First-principles data

Hf3Ge (P1, #1), neutral point defect v_Ge, supercell of 32 atoms / HSE / density of states N(E) averaged over approximately EF ± 0.4 eV 0.631 states/eV per atom
Sr3Ni4Ge4 (I-43m) / r²SCAN / density of states N(E) averaged over approximately EF ± 0.4 eV 0.589 states/eV per atom
Y3PdAl5 (P31m, #157) / GGA-PBEsol / density of states N(E) averaged over approximately EF ± 0.4 eV 0.351 states/eV per atom
TiNiAl5 (P4/mmm, #123) / GGA-PBEsol / density of states N(E) averaged over approximately EF ± 0.4 eV 0.485 states/eV per atom
Sc4AlSeS2 (P2/m, #10) / GGA-PBEsol / density of states N(E) averaged over approximately EF ± 0.4 eV 0.457 states/eV per atom
WPt (Amm2, #38), point defect Co_Pt (next to 4 Pt and 8 W), substituted fraction x = 1/18 / LDA / density of states N(E) averaged over approximately EF ± 0.4 eV 0.642 states/eV per atom
Co3IrAl4 (Pmmm, #47) / GGA-PBEsol / density of states N(E) averaged over approximately EF ± 0.4 eV 0.441 states/eV per atom / G_Hill 120.9 GPa / modulus of elasticity (Hill average) 303.4 GPa / polycrystalline Poisson's ratio ν (Hill average) 0.255 / longitudinal wave speed cL in a polycrystal 6.636 km s⁻¹ / vt (polycrystal) 3.808 km s⁻¹
Y6CoSb2 (P-62m, #189) / r²SCAN / density of states N(E) averaged over approximately EF ± 0.4 eV 1.089 states/eV per atom
1T-platinum(IV) selenide (P-3m1, #164), point defect Al_Pt, substituted fraction x = 1/9 / rev-vdW-DF2 / density of states N(E) averaged over approximately EF ± 0.4 eV 0.250 states/eV per atom
ZrTa2Pt2Se10 (P3m1) / LDA / density of states N(E) averaged over approximately EF ± 0.4 eV 0.328 states/eV per atom
NbVGe2Sb2 (P4mm, #99), point defect Ti_Nb, substituted fraction x = 1/4 / r²SCAN+SOC / density of states N(E) averaged over approximately EF ± 0.4 eV 0.313 states/eV per atom
CaIrO4 (P21/c, #14) / r²SCAN+D3(BJ)-ATM / density of states N(E) averaged over approximately EF ± 0.4 eV 0.454 states/eV per atom / spin polarisation near the Fermi level 44.63 % / largest atomic spin magnetic moment 0.419 Bohr magnetons
orthorhombic copper germanium selenide, point defect Pd_Cu, substituted fraction x = 1/10 / GGA-PBEsol (remark: doubtful: it relaxed to a cell whose proportions differ from the given one's by over 8%) / density of states N(E) averaged over approximately EF ± 0.4 eV 0.276 states/eV per atom
ordered PtS0.8SeTe0.2 (P3m1, #156), neutral point defect v_Pt (site 4 of 5), supercell of 45 atoms / optB88-vdW / density of states N(E) averaged over approximately EF ± 0.4 eV 0.319 states/eV per atom
Mg4Pd9AuP4 (Cm, #8), dopants far apart / GGA-PBEsol / density of states N(E) averaged over approximately EF ± 0.4 eV 0.266 states/eV per atom
Mg4PdAg2 (R-3m), Cd substituting for Ag, 1 in 8 / mBEEF / density of states N(E) averaged over approximately EF ± 0.4 eV 0.310 states/eV per atom
Y3Pt2AgIn3 (P31m), neutral In interstitial, 27-atom cell / HSE / density of states N(E) averaged over approximately EF ± 0.4 eV 0.331 states/eV per atom
MgTi3C (Pm-3m, #221), point defect Sn_Mg, substituted fraction x = 1/8 / HSE12 / density of states N(E) averaged over approximately EF ± 0.4 eV 0.380 states/eV per atom
Cr4SbSe8 (R-3m, #166), neutral point defect v_Se (3-fold site), supercell of 26 atoms / GGA-PBEsol / density of states N(E) averaged over approximately EF ± 0.4 eV 0.408 states/eV per atom / spin polarisation near the Fermi level 77.36 % / net spin magnetic moment per cell 24.04 Bohr magnetons / largest atomic spin magnetic moment 3.134 Bohr magnetons
Ni2Au3CuSn6 (P-31m, #162) / GGA-PBEsol / density of states N(E) averaged over approximately EF ± 0.4 eV 0.409 states/eV per atom
Nb2MoGa2 (P4/mbm, #127), neutral point defect Nb_Ga, supercell of 30 atoms / GGA-PBEsol / density of states N(E) averaged over approximately EF ± 0.4 eV 0.531 states/eV per atom
Zr6NbC7 (R-3m), neutral Zr vacancy (site 1 of 3), 42-atom cell / GGA-PBEsol (remark: doubtful: the cell's symmetry or starting geometry may have kept it from a lower structure) / density of states N(E) averaged over approximately EF ± 0.4 eV 0.303 states/eV per atom
TiBi4 (C2/c), Zr substituting for Ti, 1 in 6 / GGA-PBEsol / density of states N(E) averaged over approximately EF ± 0.4 eV 0.769 states/eV per atom
MnRu5Al4 (P4/mmm, #123), neutral point defect Mn_Al (site 2 of 2), supercell of 40 atoms / GGA-PBEsol / density of states N(E) averaged over approximately EF ± 0.4 eV 0.696 states/eV per atom / spin polarisation near the Fermi level 22.42 % / largest atomic spin magnetic moment 2.543 Bohr magnetons
RuCo2Cu2Al5 (Amm2, #38) / HSE12s / density of states N(E) averaged over approximately EF ± 0.4 eV 0.171 states/eV per atom / spin polarisation near the Fermi level 14.58 % / largest atomic spin magnetic moment 1.858 Bohr magnetons
Pt2Zn3Sn2 (P63/mmc, #194) / GGA-PBEsol / density of states N(E) averaged over approximately EF ± 0.4 eV 0.272 states/eV per atom
RhPt3Al4 (R3), Pd substituting for Pt, 1 in 12 / MS1 / density of states N(E) averaged over approximately EF ± 0.4 eV 0.415 states/eV per atom
NbO (Pm-3m), W substituting for Nb, 8.33% W / HSE / density of states N(E) averaged over approximately EF ± 0.4 eV 0.304 states/eV per atom
ordered Ti0.5Zr0.5Se1.75Te0.25 (Pm, #6) / r²SCAN-L / density of states N(E) averaged over approximately EF ± 0.4 eV 0.278 states/eV per atom
Cs2KCdF6 (C2/m), neutral Cs vacancy, 30-atom cell / r²SCAN (remark: doubtful) / density of states N(E) averaged over approximately EF ± 0.4 eV 0.583 states/eV per atom
Hf2CoN2 (Fmmm) / r²SCAN / density of states N(E) averaged over approximately EF ± 0.4 eV 0.168 states/eV per atom / spin polarisation near the Fermi level 73.37 % / largest atomic spin magnetic moment 1.054 Bohr magnetons
monoclinic europium orthophosphate / GGA-PBEsol / density of states N(E) averaged over approximately EF ± 0.4 eV 1.164 states/eV per atom / spin polarisation near the Fermi level 98.85 % / largest atomic spin magnetic moment 6.104 Bohr magnetons